clean Rh(111) single-crystal surface, ordered monolayer of the sulfonic acid C6H6O3S (R-SO3H → RSO3* + ½ H2, R = phenyl), molecular coverage 4.6 nm⁻², 2 per periodic cell by rev-vdW-DF2 (remark: not checked against measurements) → energy change per molecule on reaction of the gas with the uncoated surface (negative if energy is released) -1.43 eV, reaction energy per unit area relative to the uncoated surface and gas-phase molecules (negative = favorable) -6.6 eV/nm², work function of the bare surface 5.46 eV
a-SiO2 with OH coverage of 4.1 nm⁻², Hf atom (bonded to 4 O, and to O of the surface) of intact adsorbed Hf(OEt)4, surface coverage 0.34 nm⁻² by r2SCAN+rVV10 (remark: one small patch, and a learned potential made the glass; the surface is metastable, as it has a lower form; at best metastable, as a reacted form is lower) → length of the shortest hafnium–oxygen bond 1.91 angstrom, longest Hf–O bond 2.01 angstrom, distance from adsorbate Hf to the bonded surface O atom 2.37 angstrom, height above the topmost non-hydrogen atom of the adsorbate-free surface 1.6 angstrom